First-principles data

PBEsol gives a lone Cu adatom on an Zn-doped Cu(111) surface (1/4 of top-layer sites substituted) (remark: not checked against measurements; the added element's arrangement is assumed) a ΔE_hop, easy direction of 0.211 eV. RPBE gives an individual Co adatom on Ru(0001) at +3% (tensile) in-plane biaxial strain (remark: not checked against measurements) a ΔE_hop, easy direction of 0.295 eV. r²SCAN+rVV10 gives a lone Cu adatom on two epitaxial Ta monolayers strained to the in-plane lattice of the underlying Mo(110) (remark: not checked against measurements; the added element's arrangement is assumed) a ΔE_hop, easy direction of 0.298 eV.